| compound | space group | case | method | remark | result |
|---|---|---|---|---|---|
| O2TeY2 | #139 | O-on-Te antisite | DD-RSH-CAM | - | transition level (2+/0) above E_v 0.48 eV; transition level (2+/0) below E_c 1.45 eV |
| ZnSn0.5Si0.5As2 | I-42d | random alloy | r2SCAN+rVV10 | - | mean nearest-neighbour Sn–As distance 2.59 Å; mean nearest-neighbour Si–As distance 2.38 Å |
| β-N4Si3 | #176 | defect pair of a substitutional B impurity at the Si site and a H interstitial | r2SCAN | - | transition level (0/2-) above E_v 3.42 eV |
| FePd0.75Ni0.25 | P4/mmm | random alloy | r2SCAN | - | average volume per atom 13 Å3/atom |
| alpha-Al2O3 | - | substitutional P impurity at the Al site, in the growth environment that most promotes this defect | r2SCAN with HSE06 band edges | further charges may be stable | defect formation energy at mid-gap 3.70 eV |
| (102) Br3CdTl surface | #62 | terminated by Tl over Br | r2SCAN+rVV10 | - | surface energy 0.3 J m-2 |
| antifluorite Mg2Ge | Fm-3m | Co on Mg's site | r2SCAN with HSE06 band edges | - | acceptor level (0/-) above E_v 0.22 eV; acceptor level (0/-) below E_c 0.29 eV |
| Y5Ge4 | Cmce | (001) surface, ending in 2 Y over Ge | r2SCAN | - | surface energy 1.1 J m-2 |
| Be2GeP4Si | #82 | missing P atom | DD-RSH-CAM | - | donor level (+/0) above E_v 0.90 eV; donor level (+/0) below E_c 0.77 eV; acceptor level (0/-) above E_v 1.46 eV; acceptor level (0/-) below E_c 0.21 eV |
| beta-Ca2O4Si | #14 | Ca interstitial | r2SCAN with HSE06 band edges | - | 300 K emission peak width (FWHM) for capture of a VBM hole by the 0 charge state 0.98 eV |
| (101) GaInN2 surface | #122 | terminated by half a plane of N over In | r2SCAN | - | surface relaxation Δz of the outer N atoms (relative to the slab center, outward positive) 0.06 Å |
| monoclinic O2Zr | #14 | substitutional Au impurity at the Zr site | DD-RSH-CAM | - | 300 K emission peak width (FWHM) for capture of a VBM hole by the -2 charge state 0.76 eV |
| (100) La6P3S2Se surface | #12 | terminated by La2PS over La2PSe | r2SCAN+rVV10 | - | surface energy 0.9 J m-2 |
| CrZrSe4 | P2/m | - | r2SCAN+rVV10 | - | E_exf per unit area 22.3 meV/Å^2; exfoliation energy E_exf 85 meV atom⁻¹; single-layer electronic density of states at the Fermi energy 0.40 per eV per atom; single-layer work function Φ 6.13 eV; net magnetic moment of the monolayer 2.37 μB per formula unit |
| m-HfO2 | - | defect pair of a substitutional N impurity at the O site and a substitutional N impurity at the O site | r2SCAN | - | transition level (4+/3+) above E_v 0.65 eV; triple donor level (3+/2+) above E_v 1.36 eV; double donor level (2+/+) above E_v 1.79 eV; transition level (+/2-) above E_v 1.82 eV |
| tetragonal Mg2O4Ti | - | substitutional Al impurity at the Mg site, 4a site at (0, 0.25, 0) | HSE06 | further charges may be stable | donor level (+/0) above E_v 4.27 eV; donor level (+/0) below E_c 0.96 eV |
| (112) BiFS2Sr surface | #129 | terminated by SrS over Bi, from the bulk band edges | r2SCAN+rVV10 | - | electron affinity χ 3.8 eV |
| Gd2S3-type Y2O3 | Pnma | F on O's site, site 4c at 0.03 0.25 0.39, in the growth that favours it most | r2SCAN with HSE06 band edges | - | defect formation energy at mid-gap -1.71 eV |
| 10H-CSi | #156 | missing Si atom, on the 1b lattice site, (x, y, z) = (1/3, 2/3, 0.1) | r2SCAN with HSE06 band edges | - | zero-phonon line for electron capture in charge state +2 1.59 eV; reorganization energy for electron capture by the q = +2 defect 0.34 eV; average phonon energy ⟨ħω⟩ for electron trapping at a defect of charge +2 96 meV; lower bound on the electron–phonon coupling strength (Huang–Rhys S) for electron capture at defect charge +2 3.5; classical electron capture barrier for charge state +2 1.14 eV; PL band maximum ħω_max for radiative capture of a CBM electron in charge state +2 1.25 eV |
| As4Be2GeSi | #82 | Si-on-Be antisite, Wyckoff position 2a at (0, 0, 0), chemical potentials most favourable to the defect | r2SCAN with HSE06 band edges | further charges may be stable | defect formation energy at mid-gap 1.22 eV |
| NiB | I41/amd | (110) surface, ending in NiB over NiB | r2SCAN | - | E_vac − E_F 5.3 eV |
| hexagonal La2O3 | - | As interstitial | r2SCAN with HSE06 band edges | further charges may be stable | transition level (5+/3+) above E_v 1.10 eV; transition level (5+/3+) below E_c 4.19 eV; transition level (3+/-) above E_v 2.92 eV; transition level (3+/-) below E_c 2.37 eV; transition level (-/3-) above E_v 3.69 eV; transition level (-/3-) below E_c 1.60 eV |
| (10-11) O6PtSr4 surface | #167 | terminated by Sr over O, from the bulk band edges | r2SCAN | - | electron affinity χ 1.2 eV |
| sulvanite-type Cu3Te4V | - | - | r2SCAN+rVV10 with HSE06 band edges | - | p-type Fermi-level pinning energy relative to the valence band maximum -0.20 eV; n-type doping limit (E_CBM − E_F) -0.15 eV |
| MgF2 | Pa-3 | (100) surface, ending in F over Mg, from the bulk band edges | r2SCAN | - | electron affinity χ 1.8 eV |
| K3N11P6 | #213 | substitutional Ag impurity at the K site, 4a site at (0.38, 0.38, 0.38) | r2SCAN with HSE06 band edges | - | donor level (+/0) above E_v 0.49 eV; donor level (+/0) below E_c 4.90 eV; acceptor level (0/-) above E_v 3.71 eV; acceptor level (0/-) below E_c 1.68 eV; double acceptor level (-/2-) above E_v 4.57 eV; double acceptor level (-/2-) below E_c 0.82 eV |
| Ag2Br8InPb | #10 | - | r2SCAN+rVV10 | - | J_s 0.025 T; P(E_F) -11 % |
| (20-1) K2MoO3S surface | #12 | terminated by K over KOS, from the bulk band edges | r2SCAN | - | valence band maximum below the vacuum level 4.8 eV |
| Nb2PdS6 | #12 | Co as a dilute alloying solute | r2SCAN+rVV10 | it replaces Pd | dissolution energy at saturation 0.70 eV; misfit volume ΔV -2.9 Å³ per solute atom; solute magnetic moment 1.2 μ_B |
| S2Ti | #166 | substitutional F impurity at the S site | r2SCAN+rVV10 with HSE06 band edges | - | donor level (+/0) above E_v 0.65 eV; donor level (+/0) below E_c 0.00 eV |
| strontianite (CO3Sr) | - | substitutional S impurity at the O site, Wyckoff position 4c at (0.1, 0.25, 0.59), growth conditions giving the defect its lowest formation energy | r2SCAN with HSE06 band edges | further charges may be stable | defect formation energy at mid-gap 1.11 eV |
| kravtsovite (Ag2PdS) | - | (110) slab, terminated by Ag over S, Ag and 2 Pd | r2SCAN | - | surface energy 0.6 J m-2 |